First-principles data

Compound & Space group & Case & Functional & Remark & Result \\
\hline
hydroxylated α-cristobalite SiO$_{2}$(101) (single silanols, 4.9 OH/nm²) & - & band of the C-C stretch of CH bonded to two C and Hf (the higher in wavenumber of 2 such; 2 modes per cell) at the reacting site before the step O-Hf(C5H5)(NMe2)2* → O-HfH(C5H5)(NMe2)* + MeN=CH2 (earlier: HfCp(NMe2)3 binds at O-H and loses NMe2 as HNMe2), 1.6 nm² cell & GGA-PBEsol & not checked against measurements; rough, from few k-points & infrared intensity (per cell, summed over both in-plane directions) 2.1 km/mol \\
amorphous HfO$_{2}$ surface bearing 6.7 OH groups per nm² & - & reaction FC6H4NH2 → FC6H4NH2* (which only swaps a proton with the surface), 1.19 nm² cell, gas at 10 Pa & transition-state theory on HSE06-D3(BJ)//r²SCAN+rVV10 & r2SCAN+rVV10 missed its lab check on sticking probabilities; a lower path may exist; one patch of a glass that a learned potential made; other bonds change too; the saddle may be that of another motion; the step only swaps a proton, and leaves the molecule whole & log10 of the reverse rate constant in s⁻¹ (250 °C) 2.0 \\
gaseous OsOF3⁺ & - & triplet, cation of: trifluorooxoosmium & ωB97M-V//ωB97X-D3(BJ) & - & electronic energy of the singlet relative to the triplet 0.17 eV \\
isolated neutral H–Ba atom pair & - & lowest electronic state found & scalar-relativistic r²SCAN & - & energy of the next electron configuration found above the lowest (0.45 Å apart) 0.49 eV; energy of the next electron configuration found above the lowest (0.5 Å apart) 0.54 eV; energy of the next electron configuration found above the lowest (0.6 Å apart) 0.88 eV \\
epitaxial Ru strained to the in-plane lattice of Ag(110) & - & 2 monolayers & r²SCAN+rVV10 & the program warned about an electronic state & work function 4.86 eV; shortest distance from the first layer to substrate Ag 2.98 Å; Bader charge per atom of the first layer -0.02 e; magnitude of the top layer's Hirshfeld spin moment per atom 0.92 μB; top layer's d-band centre relative to the Fermi level -1.29 eV \\
clean W(110) surface & - & reaction Ta(NMe2)5 → Ta(NMe2)4* + NMe2* (Ta(NMe2)5 = pentakis(dimethylamido)tantalum) at a full inhibitor layer of acetylacetone (enol) (bound by Hacac → C5H7O2* + ½ H2; 2.7 per nm²), less one molecule per cell,, 1.48 nm² cell, gas at 10 Pa & transition-state theory on rev-vdW-DF2//r²SCAN+rVV10 & not checked against measurements; a product has no bond to the surface, and might desorb; with estimated vibrations & log10 of the reverse rate constant in s⁻¹ (250 °C) -0.5 \\
isolated neutral P–Ir atom pair & - & lowest electronic state found, relative to the separate atoms & scalar-relativistic PBE0 & not checked against measurements & interaction energy (0.6 Å apart) 894.9 eV; interaction energy (0.7 Å apart) 528.3 eV; interaction energy (0.8 Å apart) 321.9 eV \\
Hf$_{0.5}$Zr$_{0.5}$O$_{2}$ in space group Pca2₁ (No. 29) & - & (001) film at +3% biaxial strain, one quasi-random Hf16Zr16O64 cell & LDA & not checked against measurements & mean static permittivity (at fixed strain) 26.3; static permittivity normal to the film (at fixed strain) 25.8; mean optical permittivity 5.33; static permittivity along the long axis a (at fixed strain) 22.2; static permittivity along b (at fixed strain) 31.0; static permittivity along the polar axis c (at fixed strain) 25.8 \\
β-Si3N4(0001) with 6.0 Cl and 6.0 NH per nm² & - & reaction aniline → NHPh* + H* (by N-H scission, opening one of the surface's Si-N bonds), 1.50 nm² cell & rev-vdW-DF2//r²SCAN+rVV10 & r2SCAN+rVV10 missed its lab check on barriers; a higher saddle may lie on the way & activation barrier (from the adsorbed state) 2.72 eV; transition-state energy (relative to the separated reactants) 2.35 eV \\
amorphous Al$_{2}$O$_{3}$ surface bearing 7.2 OH groups per nm² & - & reaction OH* + OctPO3H2 → C8H18O3P* + H2O (OctPO3H2 = octylphosphonic acid), 2.22 nm² cell, gas at 10 Pa & transition-state theory on ωB97M-V//r²SCAN+rVV10 & r2SCAN+rVV10 missed its lab check on sticking probabilities; no saddle was found; one patch of a glass that a learned potential made; the path is probably at a poor site; the slab has a lower form; with estimated vibrations & log10 of the reaction probability per collision (250 °C) 0.0 \\
Al$_{3}$Sc (scandium trialuminide) & Pm$\bar{3}$m, cubic & L12 structure, in tension along [100], other stresses relaxed & r²SCAN & - & Young's modulus (at small strain) 193 GPa \\
the aqueous cleavage of the Si-O bond of Si(OH)2F-OSiH3 (a cluster model of SiO2) by NH3 & - & 3 further explicit waters, etchant at 1 mol/L, associative path & PBE0-D3(BJ)/SMD//B3LYP-D4 & this method missed its lab check & Gibbs energy of the third intermediate relative to the separated reactants (adduct, 25 °C) 84.5 kJ/mol; Gibbs energy of the fourth transition state relative to the separated reactants (Si-O breaks, 25 °C) 90.2 kJ/mol; Gibbs energy of the product complex relative to the separated reactants (25 °C) 28.6 kJ/mol \\